Calculated properties

At the HSE06 level, Sn_As (4-fold site) in Sr2MgRh4As3 (space group C222, no. 21) (1 in every 9 substituted) shows an average DOS within approximately ±0.4 eV of the Fermi level of 0.300 states/eV per atom.
According to BEEF-vdW, Sc2Rh4ZnAgB (space group I4mm, no. 107) has an average DOS within approximately ±0.4 eV of the Fermi level of 0.263 states/eV per atom and a formation energy referenced to the I4/mmm phases of Sc2Rh4Zn2B and Sc2Rh4Ag2B of -7.632 meV atom⁻¹.
At the r²SCAN level, Va_Ca^0 in Ca2Cu3Ge (space group P63/mmc, no. 194) (36-atom host supercell) shows an average DOS within approximately ±0.4 eV of the Fermi level of 0.362 states/eV per atom.
According to HSEsol, Ti3Al7 (space group P-1, no. 2) has an average DOS within approximately ±0.4 eV of the Fermi level of 0.342 states/eV per atom.
At the HSE12s level, Va_O^0 (5-fold site) in LaCuO3 (space group Imma, no. 74) (40-atom host supercell) shows an average DOS within approximately ±0.4 eV of the Fermi level of 0.103 states/eV per atom.
According to PBEsol, Hf_V^0 (site 1 of 2) in HfV3C4 (space group R-3m, no. 166) (32-atom host supercell) has an average DOS within approximately ±0.4 eV of the Fermi level of 0.412 states/eV per atom.
According to rMS-RPBEl, Hf3Ta3NbC7 (space group P1, no. 1) has an average DOS within approximately ±0.4 eV of the Fermi level of 0.268 states/eV per atom.
According to PBEsol, Pd_Ag in MnAu2Ag (space group I-4m2, no. 119) (1 in every 9 substituted) has an average DOS within approximately ±0.4 eV of the Fermi level of 0.406 states/eV per atom, a near-EF spin polarization of -28.47 %, a net μ_spin per cell of 37.86 μ_B and a largest atomic spin magnetic moment of 4.066 μ_B.
According to TM, O_i^0 in Ti2PtPd (space group Cmmm, no. 65) (32-atom host supercell) has an average DOS within approximately ±0.4 eV of the Fermi level of 1.036 states/eV per atom.
At the SOGGA level, Zr4AuSnC2 (space group P-6m2, no. 187) shows an average DOS within approximately ±0.4 eV of the Fermi level of 0.530 states/eV per atom.
According to r²SCAN+D3(BJ), Ta_Zr in ZrTiSe4 (space group P2/m, no. 10) (1 in every 4 substituted) has an average DOS within approximately ±0.4 eV of the Fermi level of 0.354 states/eV per atom.
According to r²SCAN+SOC, K2NbCl6 (space group P4/mnc, no. 128) has an average DOS within approximately ±0.4 eV of the Fermi level of 0.784 states/eV per atom.
According to r²SCAN, a neutral Zn vacancy in ScPt2Zn3 (space group P6/mmm) (36-atom cell) has an average DOS within approximately ±0.4 eV of the Fermi level of 0.428 states/eV per atom.
According to r²SCAN+SOC, Zr4RhCu3 (space group R-3m, no. 166) has an average DOS within approximately ±0.4 eV of the Fermi level of 0.828 states/eV per atom.
According to mBEEF, HfNbPt2Ge2 (space group Pmn21, no. 31) has an average DOS within approximately ±0.4 eV of the Fermi level of 0.456 states/eV per atom.
According to HSE06, Ga substituting for Ge in Ti2GeN (space group R-3m) (1 in 7) has an average DOS within approximately ±0.4 eV of the Fermi level of 0.462 states/eV per atom.
At the HSE06 level, Ga_Ag^0 in BaAgGa3 (space group I4mm, no. 107) (25-atom host supercell) shows an average DOS within approximately ±0.4 eV of the Fermi level of 0.357 states/eV per atom.
At the HISS level, Ta3Mo13 (space group Pm-3m, no. 221) (remark: doubtful) shows an average DOS within approximately ±0.4 eV of the Fermi level of 0.337 states/eV per atom.
At the r²SCAN level, Cd_Ag in LaAu4AgGa2 (space group R-3m, no. 166) (1 in every 4 substituted) shows an average DOS within approximately ±0.4 eV of the Fermi level of 0.344 states/eV per atom.
At the r²SCAN level, CuGaSn3O8 (space group Cm, no. 8) shows an average DOS within approximately ±0.4 eV of the Fermi level of 0.376 states/eV per atom.
At the BEEF-vdW level, Va_Ta^0 in TaW2Mo (space group Fm-3m, no. 225) (32-atom host supercell) shows an average DOS within approximately ±0.4 eV of the Fermi level of 0.595 states/eV per atom.
According to LDA, Mg_Ti in TiAl2 (space group I41/amd, no. 141) (dopant: Mg, 5%) has an average DOS within approximately ±0.4 eV of the Fermi level of 0.454 states/eV per atom.
According to r²SCAN+rVV10, Mn_Fe in V2MoFe (space group Fm-3m, no. 225) (1 in every 8 substituted) has an average DOS within approximately ±0.4 eV of the Fermi level of 0.518 states/eV per atom.
According to r²SCAN+SOC, P substituting for As in Sn2AsTe (space group R3m) (1 in 7) has an average DOS within approximately ±0.4 eV of the Fermi level of 0.428 states/eV per atom.
At the BEEF-vdW level, In_Ge (site 2 of 3) in La2PdAu3Ge4 (space group P-4m2, no. 115) (1 in every 16 substituted) shows an average DOS within approximately ±0.4 eV of the Fermi level of 0.464 states/eV per atom.
According to optB88-vdW, hexagonal Ta2N (space group P-31m, no. 162) has an average DOS within approximately ±0.4 eV of the Fermi level of 0.379 states/eV per atom.
At the HSE06+D3(BJ) level, TaPtSSe3 (space group P3m1, no. 156) shows an average DOS within approximately ±0.4 eV of the Fermi level of 0.251 states/eV per atom.
At the r²SCAN level, Pd substituting for Au (site 2 of 2) in Au3O4 (space group P21/c) (1 in 12) shows an average DOS within approximately ±0.4 eV of the Fermi level of 0.333 states/eV per atom.
At the r²SCAN+D3(BJ) level, TaW3S8 (space group Imm2, no. 44) shows an average DOS within approximately ±0.4 eV of the Fermi level of 0.222 states/eV per atom.
According to PBEsol, In_Ga in Mg2Zn3Ga4 (space group Fmmm, no. 69) (1 in every 16 substituted) has an average DOS within approximately ±0.4 eV of the Fermi level of 0.348 states/eV per atom.
At the vdW-DF level, Ca2Pd4AgSb3 (space group P-4m2, no. 115) shows an average DOS within approximately ±0.4 eV of the Fermi level of 0.494 states/eV per atom.
According to PBEsol, ZrAuCu2Ni2 (space group Imm2) (remark: doubtful: the average over energy may be far from the value at the Fermi level itself, and can even change the other way) has an average DOS within approximately ±0.4 eV of the Fermi level of 0.556 states/eV per atom.